Calculated properties

* Ti$_{2}$In [No. 194]: LDA DOS within ~0.4 eV of E$_{F}$ 1.305 states/eV per atom
* SrRhSn [No. 129]: r2SCAN+SOC (remark: doubtful: it includes the strain energy of another functional's geometry) formation enthalpy -0.68 eV atom⁻¹
* Nb3Au [Pm-3n], Zr substituting for Nb, 1 in 24: r²SCAN DOS within ~0.4 eV of E$_{F}$ 1.113 states/eV per atom
* Y$_{4}$Ag$_{3}$Ga [No. 166], neutral yttrium vacancy (next to 7 Ag and 1 Ga), calculated in a cell of 32 atoms: PBEsol DOS within ~0.4 eV of E$_{F}$ 0.799 states/eV per atom
* L12 TiAl$_{3}$ [No. 221], zirconium-on-titanium substitution, 1/8 substitution: N12-SX DOS within ~0.4 eV of E$_{F}$ 0.406 states/eV per atom
* InGa$_{4}$NAs$_{4}$ [No. 8], (010) facet, 7.8-Å-thick slab: r²SCAN conduction band minimum below the vacuum level 3.88 eV
* Ir$_{5}$Pd [No. 164], (10-10) facet, 7.0-Å-thick slab: r²SCAN surface energy γ 2.77 J m⁻²
* Y$_{8}$Al [No. 139], (110) facet, 22.1-Å-thick slab: r²SCAN work function 3.04 eV